r2SCAN meta-GGA gives BaSrAl2Ge2 (space group P-3m1) a plasma frequency of 3.52 eV, a rms Fermi velocity of 5.47 ×10⁵ m/s, a resistivity times mean free path of 22.1 ×10⁻¹⁶ Ω m², a lowest plasma frequency of 2.69 eV, a highest plasma frequency of 3.87 eV and a resistivity times mean free path along best axis of 18.4 ×10⁻¹⁶ Ω m². r2SCAN meta-GGA predicts that YPd3Ge2 (space group C2/m) has a plasma frequency of 2.95 eV, a rms Fermi velocity of 3.60 ×10⁵ m/s, a resistivity times mean free path of 22.7 ×10⁻¹⁶ Ω m², a lowest plasma frequency of 2.58 eV, a highest plasma frequency of 3.33 eV and a resistivity times mean free path along best axis of 18.7 ×10⁻¹⁶ Ω m².